| Formula | Symmetry | Functional | Result |
|---|---|---|---|
| WCrRh<sub>6</sub> | P4/mmm, #123 | r2SCAN | size of the spin moment per chromium atom with spin-orbit interaction included 2.81 μ_B; size of the spin moment per rhodium atom with spin-orbit interaction included 0.16 μ_B; net μ<sub>spin</sub> (SOC) 2.00 μB per formula unit |
| Ra2US6 | P42/nmc | r2SCAN+rVV10 | cell volume per atom 27.1 Å³ per atom |
| NiInTiSe3 | P21/m | r2SCAN | minimum nickel–selenium bond distance d<sub>min</sub> 2.34 angstrom; minimum titanium–selenium bond distance d<sub>min</sub> 2.50 angstrom; minimum indium–selenium bond distance d<sub>min</sub> 3.01 angstrom |
| YAg<sub>2</sub>SbS<sub>4</sub> | P2/m, #10 | r2SCAN | average partial charge on silver by Bader partitioning 0.50 e; average partial charge on yttrium by Bader partitioning 2.02 e; average partial charge on antimony by Bader partitioning 1.27 e; average partial charge on sulfur by Bader partitioning -1.07 e |
| mercury peroxide | C2/m, #12 | r2SCAN+SOC | valence-band spin-splitting energy 0.00 meV; spin-splitting parameter α of the valence band 0.00 eV Å; SOC-induced conduction-band spin splitting 0.00 meV; linear spin-splitting coefficient of the conduction band 0.00 eV Å |
| Ba<sub>3</sub>Sb | Pnma, #62 | r2SCAN+rVV10 | magnetic moment 0.00 μB per atom |
| ScAuGe | P-62m | r2SCAN | DOS at the Fermi level 0.17 per eV per atom |
| TmFe5P3 | Pnma | r2SCAN | minimum iron–phosphorus bond distance d<sub>min</sub> 2.27 angstrom; minimum thulium–phosphorus bond distance d<sub>min</sub> 2.80 angstrom |
| V<sub>6</sub>IrPd | Pm-3, #200 | r2SCAN | V 3d partial density of states at the Fermi level per eV per V atom 1.17; Ir 5d partial density of states at the Fermi level per eV per Ir atom 0.25; Pd 4d partial density of states at the Fermi level per eV per Pd atom 0.56 |
| Cr<sub>5</sub>As<sub>4</sub> | I4/m, #87 | r2SCAN | ΔH<sub>f</sub> -0.27 eV/atom |
| L12 LaPd3 | Pm-3m | r2SCAN | absorptive part of the interband relative permittivity at 3 eV 19; absorptive part of the interband relative permittivity at 5 eV 13 |
| ScMgPdAl | F-43m, #216 | r2SCAN | average partial charge on scandium by Bader partitioning 1.39 e; average partial charge on magnesium by Bader partitioning 1.48 e; average partial charge on palladium by Bader partitioning -2.57 e; average partial charge on aluminum by Bader partitioning -0.30 e |